Computed values

With transition-state theory on rev-vdW-DF2//r2SCAN+rVV10, we obtain for the reaction [C2H3O2]* + Mo(C6H6)2 → [C2H3O2]Mo(C6H6)* + C6H6 at a full inhibitor layer of acetic acid (bound by AcOH → C2H3O2* + ½ H2; 7.4 per nm²), less one molecule per cell, on bare W(110) (1.48 nm² cell, gas at 10 Pa) (remark: not checked against measurements; a lower path may exist; a structure isn't fully relaxed; from a constrained structure, not a true saddle; the top may be a constrained point on the way into the layer; the true top may be higher; with estimated vibrations) a log10 of the reaction probability per impingement at T = 250 °C of -31.3.

With transition-state theory with Eckart tunneling on ωB97M-V//ωB97X-D3(BJ), we obtain for the oxidative addition reaction RhCl(CO)2 + CH3CH2I → Rh(C2H5)ClI(CO)2 in the gas phase (remark: this method missed its lab check on rates; may be far slower at low pressure; backside and radical paths weren't searched) a log10 P_rxn (per collision, T = 100 °C, high-pressure limit) of -8.1, a log10 P_rxn (per collision, T = 200 °C, high-pressure limit) of -7.6, a log10 P_rxn (per collision, T = 300 °C, high-pressure limit) of -7.3 and a log10 P_rxn (per collision, T = 400 °C, high-pressure limit) of -7.1.

Calculations on the reaction O-H* + Ru(EtCp)2 → O-Ru(EtCp)* + EtCpH (Ru(EtCp)2 = bis(ethylcyclopentadienyl)ruthenium) at a full inhibitor layer of acetic acid (bound by AcOH + OH* → C2H3O2* + H2O; 3.9 per nm²), less one molecule per cell, on amorphous Ta2O5 with 4.7 OH per nm² (1.27 nm² cell, gas at 10 Pa) with transition-state theory on optB88-vdW//r2SCAN+rVV10 (remark: not checked against measurements; no saddle was found; one patch of a glass that a learned potential made; the products lie above the transition state; the slab has a lower form; with estimated vibrations) yield a log10 of the reaction probability per impingement at T = 250 °C of -10.2.

Calculations on the gas-phase addition MoOCl4 + HCl → Mo(OH)Cl5 with transition-state theory with Eckart tunneling on ωB97M-V//ωB97X-D3(BJ) (remark: not checked against measurements; may be far slower at low pressure) yield a log10 P_rxn (per collision, T = 100 °C, high-pressure limit) of -20.8, a log10 P_rxn (per collision, T = 200 °C, high-pressure limit) of -17.3, a log10 P_rxn (per collision, T = 300 °C, high-pressure limit) of -15.0 and a log10 P_rxn (per collision, T = 400 °C, high-pressure limit) of -13.3.

With transition-state theory on optB88-vdW//r2SCAN+rVV10, we obtain for the reaction Ru(chd)(CO)3 → C9H7O3Ru* + H* (by C-H scission, on the surface's metal atoms; Ru(chd)(CO)3 = tricarbonyl(1,3-cyclohexadiene)ruthenium) at a full inhibitor layer of butanethiol (bound by BuSH → C4H9S* + ½ H2; 5.6 per nm²) on bare TiN(100) (1.78 nm² cell, gas at 10 Pa) (remark: not checked against measurements; from a constrained structure, not a true saddle; the inhibitors move aside, over an unknown barrier; the reference layer relaxed to a lower form; with estimated vibrations) a log10 of the reaction probability per impingement at T = 250 °C of -53.6.

Calculations on the gas-phase ligand-exchange reaction NbBr5 + AlH3 → NbHBr4 + AlH2Br with transition-state theory with Eckart tunneling on ωB97M-V//ωB97X-D3(BJ) (remark: not checked against measurements; in ωB97M-V at 300 °C it's limited by collisions, so only an upper bound; overstated, as the saddle lies below the reactants) yield a log10 P_rxn (per collision, T = 100 °C, high-pressure limit) of 0.0, a log10 P_rxn (per collision, T = 200 °C, high-pressure limit) of 0.0, a log10 P_rxn (per collision, T = 300 °C, high-pressure limit) of 0.0 and a log10 P_rxn (per collision, T = 400 °C, high-pressure limit) of 0.0.

Calculations on the reaction [C5H7O2]* + Ru(PhEt)(Et-chd) → [C5H7O2]Ru(PhEt)* + Et-chd (Ru(PhEt)(Et-chd) = (1-ethyl-1,4-cyclohexadiene)(ethylbenzene)ruthenium) at a full inhibitor layer of acetylacetone (enol) (bound by Hacac + NH2* → C5H7O2* + NH3; 3.4 per nm²), less one molecule per cell, on amorphous Si3N4 surface with 4.3 NH2 nm⁻² and 4.3 NH nm⁻² (1.16 nm² cell, gas at 10 Pa) with transition-state theory on HSE06-D3(BJ)//r2SCAN+rVV10 (remark: not checked against measurements; its edge-sharing tetrahedra may be unusually reactive; no saddle was found; one patch of a glass that a learned potential made; the products lie above the transition state; the slab has a lower form; with estimated vibrations) yield a log10 of the reaction probability per impingement at T = 250 °C of -21.4.

Calculations on the gas-phase reaction HF + Si(NH2)4 → NH3 + SiF(NH2)3 (second reactant: a molecular model of an amino group; surface modeled: silicon nitride) with transition-state theory with Eckart tunneling on ωB97M-V//ωB97X-D3(BJ) (remark: not checked against measurements; part of the path wasn't followed, so the barrier may be higher; overstated, as the saddle lies below the reactants) yield a log10 P_rxn (per collision, T = 100 °C, high-pressure limit) of -4.5, a log10 P_rxn (per collision, T = 200 °C, high-pressure limit) of -4.4, a log10 P_rxn (per collision, T = 300 °C, high-pressure limit) of -4.4 and a log10 P_rxn (per collision, T = 400 °C, high-pressure limit) of -4.3.

Calculations on the gas-phase reaction WCl5 + cyclo[NHSiH2NHSiH2] → W(cyclo[NSiH2NHSiH2])Cl4 + HCl (second reactant: a molecular model of a silazane ring of two Si; surface modeled: silicon nitride) with transition-state theory with Eckart tunneling on ωB97M-V//ωB97X-D3(BJ) (remark: not checked against measurements; a structure keeps a stray imaginary mode; overstated, as the saddle lies below the reactants; strong spin-orbit coupling is left out) yield a log10 P_rxn (per collision, T = 100 °C, high-pressure limit) of -3.8, a log10 P_rxn (per collision, T = 200 °C, high-pressure limit) of -4.2, a log10 P_rxn (per collision, T = 300 °C, high-pressure limit) of -4.4 and a log10 P_rxn (per collision, T = 400 °C, high-pressure limit) of -4.5.

Calculations on the reaction O-H* + Hf(NMe2)4 → O-Hf(NMe2)3* + HNMe2 (with further changes of bonds; Hf(NMe2)4 = tetrakis(dimethylamido)hafnium) on 4H-SiC(0001) slab with every top-layer silicon atom terminated by one OH group (0.98 nm² cell, gas at 10 Pa) with transition-state theory on rev-vdW-DF2//r2SCAN+rVV10 (remark: this method missed its lab check on sticking probabilities; no saddle was found; on the hexagonally stacked one of this polytype's two terraces) yield a log10 of the reaction probability per impingement at T = 250 °C of -3.1.

With transition-state theory with Eckart tunneling on ωB97M-V//ωB97X-D3(BJ), we obtain for the oxidative addition reaction RhCl3 + H2 → RhH2Cl3 in the gas phase (remark: this method missed its lab check on rates; a ground state's spin is unsure; one step's saddle wasn't found in DFT; a far lower saddle may exist; may be far slower at low pressure; another path may be far faster) a log10 P_rxn (per collision, T = 100 °C, high-pressure limit) of -5.0, a log10 P_rxn (per collision, T = 200 °C, high-pressure limit) of -4.6, a log10 P_rxn (per collision, T = 300 °C, high-pressure limit) of -4.3 and a log10 P_rxn (per collision, T = 400 °C, high-pressure limit) of -4.1.

Calculations on the gas-phase protolysis MoF6 + (CH3)3CNH2 → Mo((CH3)3CNH)F5 + HF with transition-state theory with Eckart tunneling on ωB97M-V//ωB97X-D3(BJ) (remark: this method missed its lab check on rates) yield a log10 P_rxn (per collision, T = 100 °C, high-pressure limit) of -14.6, a log10 P_rxn (per collision, T = 200 °C, high-pressure limit) of -12.8, a log10 P_rxn (per collision, T = 300 °C, high-pressure limit) of -11.6 and a log10 P_rxn (per collision, T = 400 °C, high-pressure limit) of -10.7.

With transition-state theory with Eckart tunneling on ωB97M-V//ωB97X-D3(BJ), we obtain for the gas-phase oxygen transfer VOCl3 + CO → VCl3 + CO2 (remark: this method missed its lab check on rates; spin-contaminated; part of the path wasn't followed, so the barrier may be higher; needs a change of spin, so may be far slower) a log10 of the singlet-channel reaction efficiency k/k_coll at 100 °C in the high-pressure limit of -24.4, a log10 of the singlet-channel reaction efficiency k/k_coll at 200 °C in the high-pressure limit of -20.0, a log10 of the singlet-channel reaction efficiency k/k_coll at 300 °C in the high-pressure limit of -17.1 and a log10 of the singlet-channel reaction efficiency k/k_coll at 400 °C in the high-pressure limit of -15.0.

With transition-state theory with Eckart tunneling on ωB97M-V//ωB97X-D3(BJ), we obtain for the gas-phase silylation Co(tmeda)Cl2 + Si2H6 → Co(tmeda)(SiH3)Cl + SiH3Cl (tmeda: tetramethylethylenediamine) (remark: not checked against measurements) a log10 P_rxn (per collision, T = 100 °C, high-pressure limit) of -24.3, a log10 P_rxn (per collision, T = 200 °C, high-pressure limit) of -20.5, a log10 P_rxn (per collision, T = 300 °C, high-pressure limit) of -18.0 and a log10 P_rxn (per collision, T = 400 °C, high-pressure limit) of -16.2.

Calculations on the reaction of SiF4 with HCl to form SiClF3 and HF in the gas phase with transition-state theory with Eckart tunneling on ωB97M-V//ωB97X-D3(BJ) (remark: this method missed its lab check on rates) yield a log10 P_rxn (per collision, T = 100 °C, high-pressure limit) of -25.0, a log10 P_rxn (per collision, T = 200 °C, high-pressure limit) of -20.4, a log10 P_rxn (per collision, T = 300 °C, high-pressure limit) of -17.4 and a log10 P_rxn (per collision, T = 400 °C, high-pressure limit) of -15.3.

Calculations on the gas-phase protolysis Co(CH2CHCH2)(CO)3 + HCl → CoCl(CO)3 + CH3CHCH2 with transition-state theory with Eckart tunneling on ωB97M-V//ωB97X-D3(BJ) (remark: this method missed its lab check on rates; needs a change of spin, so may be far slower) yield a log_10(reactive collisions/total collisions) at 100 °C for the triplet path in the high-P limit of -11.6, a log_10(reactive collisions/total collisions) at 200 °C for the triplet path in the high-P limit of -9.6, a log_10(reactive collisions/total collisions) at 300 °C for the triplet path in the high-P limit of -8.2 and a log_10(reactive collisions/total collisions) at 400 °C for the triplet path in the high-P limit of -7.3.

With transition-state theory with Eckart tunneling on ωB97M-V//ωB97X-D3(BJ), we obtain for the gas-phase protolysis Ga(C2H5)3 + HI → Ga(C2H5)2I + C2H6 (remark: this method missed its lab check on rates) a log10 P_rxn (per collision, T = 100 °C, high-pressure limit) of -5.9, a log10 P_rxn (per collision, T = 200 °C, high-pressure limit) of -5.6, a log10 P_rxn (per collision, T = 300 °C, high-pressure limit) of -5.3 and a log10 P_rxn (per collision, T = 400 °C, high-pressure limit) of -5.1.

Calculations on the gas-phase protolysis Rh(EtCp)(CO)2 + HI → RhI(CO)2 + EtCpH (EtCpH: 1-ethylcyclopentadiene) with transition-state theory with Eckart tunneling on ωB97M-V//ωB97X-D3(BJ) (remark: this method missed its lab check on rates) yield a log10 P_rxn (per collision, T = 100 °C, high-pressure limit) of -15.2, a log10 P_rxn (per collision, T = 200 °C, high-pressure limit) of -13.0, a log10 P_rxn (per collision, T = 300 °C, high-pressure limit) of -11.5 and a log10 P_rxn (per collision, T = 400 °C, high-pressure limit) of -10.4.

With transition-state theory with Eckart tunneling on ωB97M-V//ωB97X-D3(BJ), we obtain for the gas-phase reaction Mo(CO)5 + Si(OH)2(OSiH3)2 → MoH(OSi(OH)(OSiH3)2)(CO)5 (second reactant: a molecular model of a geminal silanol; surface modeled: silica) (remark: not checked against measurements) a log10 P_rxn (per collision, T = 100 °C, high-pressure limit) of -15.0, a log10 P_rxn (per collision, T = 200 °C, high-pressure limit) of -13.3, a log10 P_rxn (per collision, T = 300 °C, high-pressure limit) of -12.2 and a log10 P_rxn (per collision, T = 400 °C, high-pressure limit) of -11.4.

Calculations on the gas-phase reaction Ru(chd)(CO)2 + Si(NH2)(OSiH3)3 → RuH(NHSi(OSiH3)3)(chd)(CO)2 (second reactant: a molecular model of an amino group on oxide; surface modeled: silicon oxynitride; chd: 1,3-cyclohexadiene) with transition-state theory with Eckart tunneling on ωB97M-V//ωB97X-D3(BJ) (remark: not checked against measurements; the pair has a much lower bound form, so the molecule may stay on the site instead) yield a log10 P_rxn (per collision, T = 100 °C, high-pressure limit) of -15.6, a log10 P_rxn (per collision, T = 200 °C, high-pressure limit) of -14.1, a log10 P_rxn (per collision, T = 300 °C, high-pressure limit) of -13.1 and a log10 P_rxn (per collision, T = 400 °C, high-pressure limit) of -12.4.

With transition-state theory with Eckart tunneling on ωB97M-V//ωB97X-D3(BJ), we obtain for the reaction of PtCl2(CO)2 with Si2H6 to form Pt(SiH3)Cl(CO)2 and SiH3Cl in the gas phase (remark: not checked against measurements; a far lower saddle may exist) a log10 P_rxn (per collision, T = 100 °C, high-pressure limit) of -20.6, a log10 P_rxn (per collision, T = 200 °C, high-pressure limit) of -17.4, a log10 P_rxn (per collision, T = 300 °C, high-pressure limit) of -15.3 and a log10 P_rxn (per collision, T = 400 °C, high-pressure limit) of -13.8.

With transition-state theory with Eckart tunneling on ωB97M-V//ωB97X-D3(BJ), we obtain for the gas-phase reaction MoO2Br2 + B(OH)(OSiH3)2 → MoO2(OB(OSiH3)2)Br + HBr (second reactant: a molecular model of boron's hydroxyl; surface modeled: silica) (remark: not checked against measurements; another of the model's groups binds in the highest saddle, which may lie too low) a log10 P_rxn (per collision, T = 100 °C, high-pressure limit) of -13.7, a log10 P_rxn (per collision, T = 200 °C, high-pressure limit) of -12.2, a log10 P_rxn (per collision, T = 300 °C, high-pressure limit) of -11.2 and a log10 P_rxn (per collision, T = 400 °C, high-pressure limit) of -10.5.

With transition-state theory on optB88-vdW//r2SCAN+rVV10, we obtain for the reaction O-[C4H12NSi]* + HfCp(OMe)3 → O-Hf(C5H5)(OMe)2* + [C4H12NSi]OMe (HfCp(OMe)3 = (cyclopentadienyl)trimethoxohafnium) at a full inhibitor layer of bis(dimethylamino)dimethylsilane (bound by SiMe2(NMe2)2 + H* → SiC4H12N* + C2H7N; 1.7 per nm²) on a-HfO2 with an OH site density of 6.7 sites/nm² (1.19 nm² cell, gas at 10 Pa) (remark: not checked against measurements; no saddle was found; one patch of a glass that a learned potential made; the products lie above the transition state; with estimated vibrations) a log10 of the reaction probability per impingement at T = 250 °C of -9.8.

Calculations on the reaction O-H* + ZrCp(NMe2)3 → O-Zr(C5H5)(NMe2)2* + HNMe2 (with further changes of bonds; ZrCp(NMe2)3 = (cyclopentadienyl)tris(dimethylamido)zirconium) on a-SiO2 with an OH site density of 4.1 sites/nm² (1.45 nm² cell, gas at 10 Pa) with transition-state theory on rev-vdW-DF2//r2SCAN+rVV10 (remark: this method missed its lab check on sticking probabilities; an upper limit; no saddle was found; one patch of a glass that a learned potential made; the slab has a lower form) yield a log10 of the reaction probability per impingement at T = 250 °C of 0.0.

With transition-state theory on optB88-vdW//r2SCAN+rVV10, we obtain for the reaction [C4H9O3P]H* + MoCl5 → [C4H9O3P]MoCl4* + HCl at a full inhibitor layer of butylphosphonic acid (bound by BuPO3H2 → PC4H10O3* + ½ H2; 5.9 per nm²) on Mo(110) (clean surface) (1.54 nm² cell, gas at 10 Pa) (remark: not checked against measurements; each molecule is taken to wait as the bound ion; from a constrained structure, not a true saddle; with estimated vibrations) a log10 of the reaction probability per impingement at T = 400 °C of -31.3.

Calculations on the gas-phase reaction Ru(C2H5)Cp(CO)2 + Si(NH2)4 → Ru(NHSi(NH2)3)(C2H5)(CO)2 + CpH (second reactant: a molecular model of an amino group; surface modeled: silicon nitride) with transition-state theory with Eckart tunneling on ωB97M-V//ωB97X-D3(BJ) (remark: not checked against measurements; another of the model's groups binds in the highest saddle, which may lie too low) yield a log10 P_rxn (per collision, T = 100 °C, high-pressure limit) of -21.5, a log10 P_rxn (per collision, T = 200 °C, high-pressure limit) of -18.5, a log10 P_rxn (per collision, T = 300 °C, high-pressure limit) of -16.5 and a log10 P_rxn (per collision, T = 400 °C, high-pressure limit) of -15.1.

With transition-state theory with Eckart tunneling on ωB97M-V//ωB97X-D3(BJ), we obtain for the addition MoO2I2(g) + SiH4(g) → Mo(SiH3O)(OH)I2(g) (remark: not checked against measurements; needs a change of spin, so may be far slower; may be far slower at low pressure; a path in another spin may be far faster) a log10 of the singlet-channel reaction efficiency k/k_coll at 100 °C in the high-pressure limit of -29.8, a log10 of the singlet-channel reaction efficiency k/k_coll at 200 °C in the high-pressure limit of -24.6, a log10 of the singlet-channel reaction efficiency k/k_coll at 300 °C in the high-pressure limit of -21.1 and a log10 of the singlet-channel reaction efficiency k/k_coll at 400 °C in the high-pressure limit of -18.6.

Calculations on the oxidative addition reaction Ru(CO)3 + H2O → RuH(OH)(CO)3 in the gas phase with transition-state theory with Eckart tunneling on ωB97M-V//ωB97X-D3(BJ) (remark: this method missed its lab check on rates; overstated, as the saddle lies below the reactants; may be far slower at low pressure) yield a log10 P_rxn (per collision, T = 100 °C, high-pressure limit) of -3.9, a log10 P_rxn (per collision, T = 200 °C, high-pressure limit) of -4.0, a log10 P_rxn (per collision, T = 300 °C, high-pressure limit) of -4.1 and a log10 P_rxn (per collision, T = 400 °C, high-pressure limit) of -4.1.

With transition-state theory with Eckart tunneling on ωB97M-V//ωB97X-D3(BJ), we obtain for the vapor-phase conversion of MoF6 to Mo(N(CH3)2)F5 by ligand exchange with SiH3N(CH3)2 (byproduct SiH3F) (remark: not checked against measurements; overstated, as the saddle lies below the reactants) a log10 P_rxn (per collision, T = 100 °C, high-pressure limit) of -6.9, a log10 P_rxn (per collision, T = 200 °C, high-pressure limit) of -6.9, a log10 P_rxn (per collision, T = 300 °C, high-pressure limit) of -6.8 and a log10 P_rxn (per collision, T = 400 °C, high-pressure limit) of -6.8.

With transition-state theory with Eckart tunneling on ωB97M-V//ωB97X-D3(BJ), we obtain for the gas-phase reaction Mo(MeCp)(CO)(NO) + Si(OH)2(OSiH3)2 → MoH(OSi(OH)(OSiH3)2)(MeCp)(CO)(NO) (second reactant: a molecular model of a geminal silanol; surface modeled: silica) (remark: not checked against measurements; overstated, as the saddle lies below the reactants) a log10 P_rxn (per collision, T = 100 °C, high-pressure limit) of -4.4, a log10 P_rxn (per collision, T = 200 °C, high-pressure limit) of -5.2, a log10 P_rxn (per collision, T = 300 °C, high-pressure limit) of -5.7 and a log10 P_rxn (per collision, T = 400 °C, high-pressure limit) of -6.0.

With transition-state theory with Eckart tunneling on ωB97M-V//ωB97X-D3(BJ), we obtain for the gas-phase insertion Si(CH3)3(N(CH3)2) + SiF2 → CH3N(CH3)Si(CH3)2SiF2CH3 (remark: this method missed its lab check on rates; may be far slower at low pressure) a log10 P_rxn (per collision, T = 100 °C, high-pressure limit) of -24.3, a log10 P_rxn (per collision, T = 200 °C, high-pressure limit) of -20.6, a log10 P_rxn (per collision, T = 300 °C, high-pressure limit) of -18.2 and a log10 P_rxn (per collision, T = 400 °C, high-pressure limit) of -16.5.

Calculations on the gas-phase ligand exchange MoH2Cp2 + AlCl3 → MoHCp2Cl + AlHCl2 with transition-state theory with Eckart tunneling on ωB97M-V//ωB97X-D3(BJ) (remark: not checked against measurements; the pair may be trapped as a complex) yield a log10 P_rxn (per collision, T = 100 °C, high-pressure limit) of -11.2, a log10 P_rxn (per collision, T = 200 °C, high-pressure limit) of -9.0, a log10 P_rxn (per collision, T = 300 °C, high-pressure limit) of -8.2 and a log10 P_rxn (per collision, T = 400 °C, high-pressure limit) of -7.8.